| compound | space group | case | theory | remark | principal ¹H hyperfine value (smallest in size) [MHz] | principal ¹H hyperfine value (middle in size) [MHz] | principal ¹H hyperfine value (largest in size) [MHz] |
|---|---|---|---|---|---|---|---|
| wurtzite aluminum nitride | P6_3mc | Hf substituting for Al complexed with a H interstitial (Hf_Al–H_i), charge +1, spin 1/2, about Cs symmetry, nucleus: H with 2 Al at 2.00 to 2.01 Å, 4 N at 2.04 to 2.29 Å and 1 Hf at 2.08 Å, part of the defect and with the most spin | HSE | this charge is never the stable one | 1028 | 1029 | 1041 |